crystal; space group; system; method; result
Li2MgCdN2; R3m; -; PET-OMat-S (machine-learned potential); "min. optical phonon freq. at Γ (imag. as negative) 156.8 cm⁻¹; average κL at 300 K 3.639 W/(m K); in-plane (⊥ c) lattice thermal conductivity at 300 K 3.502 W/(m K); lattice thermal conductivity in the c direction at 300 K 3.912 W/(m K); directionally averaged lattice thermal conductivity at 300 K without isotope scattering 3.739 W/(m K)"
Hg₃S₂Se; C2/c; with the lattice vectors of Pb₃S₂Se; PET-OMat-S (machine-learned potential); min. optical phonon freq. at Γ (imag. as negative) -32.61 cm⁻¹